Simulation summary

At the r2SCAN ΔSCF on r2SCAN+rVV10 geometries level, a surface Zr atom (bonded to 6 O, and to O of the adsorbate; 1.3 Å below the adsorbate-free surface's top heavy atom) beside the adsorbed product of the step O-Hf(NMe2)3* + H2O → O-Hf(NMe2)2(OH)* + HNMe2 (earlier: Hf(NMe2)4 binds at O-H and loses NMe2 as HNMe2) on hydroxylated monoclinic ZrO2(-111), with 4.5 bridging OH per nm² (coverage 0.75 per nm²) (remark: its lab check passed, but had no case like this; the product may have lower forms; less sure for a transition metal in a compound) shows an initial-state part of the Zr 3d5/2 shift (relative to the substrate's own line) of 0.19 eV.